Computed values

We ran r²SCAN+rVV10 on tetragonal (P42/nmc) ZrO2 doped with 6.25 at.% Ce (cation basis) (ε_xx = ε_yy = +2% referred to the polar phase's (001) plane, this phase's own lowest-energy orientation, one SQS realization, Zr30Ce2O64) (remark: not checked against measurements; the tetragonal cell is distorted, and is tetragonal only on average) and found that its smallest pseudocubic lattice constant is 5.153 Å, its length of the middle pseudocubic axis is 5.189 Å and its longest cell edge in the pseudocubic setting is 5.394 Å.
When the bond scission of adsorbed MoOCl3 that gives MoCl3* and O* on molybdenum (321) is calculated with harmonic transition-state theory on r²SCAN+rVV10//rev-vdW-DF2 (remark: the same calculation in rev-vdW-DF2 missed its lab check on barriers; it probably has a faster way to split; a reactant or product has no intact minimum; further bonds break past the saddle), the log10 of the forward rate constant in s⁻¹ at 200 °C is 7.8, the log10 of the forward rate constant in s⁻¹ at 300 °C is 8.9, the log10 of the forward rate constant in s⁻¹ at 400 °C is 9.6 and the log10 of the reactive sticking probability at 300 °C is 0.0.
When a surface Ir atom (bonded to 9 Ir, and to S of the adsorbate; 0.2 Å above the adsorbate-free surface's top heavy atom) beside intact adsorbed SF4 on bare (111)-oriented iridium surface (at a coverage of 0.98/nm²) is calculated with r²SCAN ΔSCF on r²SCAN+rVV10 geometries (remark: its lab check passed, but had no case like this; at best metastable, as a reacted form is lower), the Ir 4f7/2 core-level binding energy relative to E_F (calibrated against one experimental peak) is 60.82 eV, the binding energy offset of the iridium 4f7/2 photoemission peak from the substrate's own peak is 0.01 eV, the initial-state term of ΔE_B(Ir 4f7/2) relative to the substrate line is -0.17 eV and the ΔBE_final(Ir 4f7/2) vs. substrate peak is 0.18 eV.
We ran ωB97M-V//PBE0-D3(BJ) on the gas-phase reaction SiH3Br → SiHBr + H2 (remark: not checked against measurements) and found that its Δ_rH(298 K) is 188.1 kJ mol⁻¹.
When the gas-phase dissociative ionization e⁻ + GaMe2(NH2) → GaMe(NH2)⁺ + CH3 + 2 e⁻ is calculated with B2GP-PLYP-D3(BJ)//ωB97X-D3(BJ) (remark: not checked against measurements), the thermodynamic threshold (T = 0 K) is 9.47 eV.
When a Ga atom (bonded to 4 O at 1.84 to 1.86 Å) in InGaZnO4 in a low-density amorphous state at 4.75 g/cm³ (defect-free, melt-quenched sample 1) is calculated with r²SCAN with semicore states (remark: such values missed their lab check; a learned potential made the glass), the ⁷¹Ga quadrupole coupling constant (C_Q) is 18.6 MHz.
When NiSi (nickel monosilicide) (space group Pnma, orthorhombic) (MnP-type, b < a < c, uniaxial strain perpendicular to (100), transverse lattice vectors fixed) is calculated with RPBE (remark: not well converged with the k-mesh, so an early peak may not be real), the Cauchy stress at 1.2% tensile strain is 2.97 GPa, the Cauchy stress at 3% tensile strain is 6.91 GPa, the Cauchy stress at 6% tensile strain is 12.4 GPa, the Cauchy stress at 9% tensile strain is 16.9 GPa, the Cauchy stress at 12% tensile strain is 20.2 GPa and the Cauchy stress at 15% tensile strain is 22.6 GPa.
We ran rev-vdW-DF2//r²SCAN+rVV10 on the reaction La* + MoF6(g) → [1 Mo in La's place, with 3 F adsorbed]* + LaF3(g) at a top La atom (originally bonded to 6 O) on clean hexagonal La2O3(0001) surface (in-plane supercell area: 1.20 nm2) (remark: not checked against measurements) and found that its reaction energy for the conversion step is -4.19 eV.
We ran optB88-vdW//r²SCAN+rVV10 on the reaction O-H* + HfCl4 → O-HfCl3* + HCl at a full inhibitor layer of (3-aminopropyl)triethoxysilane (bound by APTES + H* → SiC7H18NO2* + C2H6O; 1.4 per nm²) on a-SiO2 with a surface OH coverage of 4.1 per nm² (1.45 nm² periodic slab model) (remark: not checked against measurements; one patch of a glass that a learned potential made; the slab has a lower form) and found that its overall reaction energy, separated reactants to separated products is -0.54 eV.
When a neutral Fe atom interacting with a neutral Rh atom in vacuum (lowest electronic state found, head-on collision, vs. center-of-mass energy) is calculated with scalar-relativistic LDA (remark: not checked against measurements), the distance of closest approach at 1 eV is 1.547 Å, the distance of closest approach at 3 eV is 1.497 Å, the distance of closest approach at 10 eV is 1.380 Å, the distance of closest approach at 30 eV is 1.216 Å, the distance of closest approach at 100 eV is 1.005 Å and the distance of closest approach at 300 eV is 0.801 Å.
We ran r2SCAN on an O atom (bonded to 3 In; 3.55 Å from the defect) at interstitial H (charge -1; as H on metal; nearest metals In at 2.0 Å, In at 2.0 Å, In at 2.6 Å, In at 2.8 Å and In at 3.4 Å) in amorphous In2O3 (remark: not checked against measurements; a learned potential made the glass; usually not the lowest form at this charge; without the cell's charged background, about 0.2 eV higher per unit of positive charge; with the core hole its sign may differ) and found that its initial-state O 1s core-level binding energy shift relative to the O average in the defect-free film is -0.08 eV and its O 1s binding energy shift in the initial-state approximation, relative to the same atom without the defect is -0.22 eV.
We ran r2SCAN on single-layer SnSe with the SnS-type structure (strained by +2% along zigzag and clamped along armchair, atoms relaxed from a polar structure) (remark: not checked against measurements) and found that its lattice constant along the armchair (AC) axis is 4.609 Å, its lattice parameter (zigzag) is 4.241 Å, its separation of the two outermost atomic planes is 2.89 Å, its cation off-centering along the armchair direction is 0.460 Å, its in-plane 2D polarization is 338 pC/m and its Z_eff per metal atom over its polar displacement is 4.5 e.